Computed values

At the HSE06 level, intermetallic Zr2MgAl (Pmmm) shows a near-Fermi-level density of states (DOS, window half-width ≈ 0.2 eV) of 0.587 states/eV per atom and an avg. Fermi velocity v_F of 3.501 10⁵ m/s.
According to DD-RSH-CAM, Zn2SSe (P-4m2) (+2.4% biaxial strain in the (001) plane) has a calculated minimum direct band gap of 3.322 eV.
At the r2SCAN+SOC level, the cesium lead thallium chloride CsPbTlCl6 (P312) shows an atomic volume of 38 Å³ per atom.
At the r2SCAN level, Ag2CuGaF6 (C2/m) (remark: doubtful: two programs disagree under PBEsol) shows a calculated energy gap of 1.6 eV.
At the optB88-vdW level, Ag2ZnPbTe4 (I-42m) (at 3 GPa) (remark: without LO-TO splitting) shows an ω_max(Γ) of 192 cm⁻¹.
At the HSE06 level, GeSi4C (Cm) shows an atomic volume of 17 Å³ per atom.
At the r2SCAN level, intermetallic VAl (P2_1/m) shows an average of the 12 shortest interatomic distances from the V site of 2.717 Å.
According to revTPSS, intermetallic NbTaAl10 (P312) has an atomic volume of 16 Å³ per atom.